Calculated properties

Task: estimate the r2SCAN meta-GGA result for Zr2Al in P-6m2.
Answer: ΔHf -0.04 eV per atom

Q: What does rev-vdW-DF2 give for Lu2CI2 in R-3m, rhombohedral?
A: The ΔHf is -1.01 eV per atom.